Compound, Space group, Case, Method, net Bader charge of one germanium atom located 3.9 Å from the centre of the defect [e], Mean Bader charge per atom for 3 Ge atoms lying 4.1 Å from the defect center [e], net Bader charge of one germanium atom located 4.2 Å from the centre of the defect [e], Mean Bader charge per atom for 3 Ge atoms lying 4.4 Å from the defect center [e], Mean Bader charge per atom for 3 Ge atoms lying 4.5 Å from the defect center [e], net Bader charge of one germanium atom located 5.4 Å from the centre of the defect [e]
diamond-cubic germanium, #227, "N substitutional complexed with a C substitutional (N_{Ge}–C_{Ge}), defect charge -3, lattice constants taken from experiment", r²SCAN, -0.02, -0.03, -0.03, -0.02, -0.02, -0.04